Q: What does r2SCAN give for Sc4Nb4Sn3Ge (I4mm)?
A: The ΔE_f is -0.54 eV/atom.

Q: What does SevenNet-l3i5 (machine-learned potential) give for Ta5Mn (P4/mmm)?
A: The ΔE_f is -0.03 eV/atom.

Task: estimate the WC result for ScAgSSe (Cm) (remark: doubtful: it includes the strain energy of another functional's geometry).
Answer: ΔE_f -1.17 eV/atom

Q: What does r²SCAN+D4 give for K2InI5 (C2)?
A: The ΔE_f is -1.35 eV/atom.

Task: estimate the SevenNet-l3i5 (machine-learned potential) result for W2Co3Cu (R-3m).
Answer: ΔE_f 0.02 eV/atom

Task: estimate the WC result for Pb5Au2O8 (I4/mmm).
Answer: ΔE_f -0.79 eV/atom

Task: estimate the SevenNet-l3i5 (machine-learned potential) result for Pb4SSe2Te (R3m).
Answer: ΔE_f -0.52 eV/atom

Q: What does rev-vdW-DF2 give for Al3As3Si3SeS2 (P31m)?
A: The ΔE_f is -0.51 eV/atom.

Task: estimate the MACE-MPA-0 (machine-learned potential) result for IrRh3P4S4 (R3).
Answer: ΔE_f -0.73 eV/atom

Task: estimate the PBEsol result for TiTaSb (I4/mmm).
Answer: ΔE_f -0.37 eV/atom

Task: estimate the r2SCAN result for La4Sc4SeS (C2/m).
Answer: ΔE_f -0.62 eV/atom

Task: estimate the HSE06 result for Na2HgS2 (I4/mmm).
Answer: ΔE_f -0.84 eV/atom

Q: What does HSE06 give for Li2GeSSe2 (Cmc21)?
A: The ΔE_f is -0.91 eV/atom.

Task: estimate the r2SCAN result for RaB2H6 (R3m).
Answer: ΔE_f -0.43 eV/atom

Task: estimate the r2SCAN result for ordered W0.5Mo0.5C (Pmm2).
Answer: ΔE_f -0.22 eV/atom

Task: estimate the r2SCAN result for GeO2 (Pa-3).
Answer: ΔE_f -1.58 eV/atom
Measurements on GeO2 (phase not stated) find a formation enthalpy of -131.7 kcal/mol, or -1.904 eV/atom (298 K).

Q: What does PBEsol give for In4GaPAs4 (R3m)?
A: The ΔE_f is -0.21 eV/atom.

Task: estimate the PBEsol result for LiCuInAlTe3S (P1).
Answer: ΔE_f -0.53 eV/atom

Task: estimate the optB88-vdW result for SrCaMgAs2 (Cmc21).
Answer: ΔE_f -1.26 eV/atom

Q: What does r2SCAN give for Ga3Pt2 (P-3m1)?
A: The ΔE_f is -0.64 eV/atom.

Q: What does RPA@r²SCAN give for RuAl2 (I4/mmm)?
A: The ΔE_f is -0.70 eV/atom.

Q: What does PET-OMAD-S (machine-learned potential) give for Ti6AuTe2 (P-62m)?
A: The ΔE_f is -0.48 eV/atom.

Task: estimate the r2SCAN result for Ti6IrPd (I4/mmm).
Answer: ΔE_f -0.44 eV/atom

Q: What does vdW-DF give for Li2HfI6 (R-3)?
A: The ΔE_f is -1.42 eV/atom.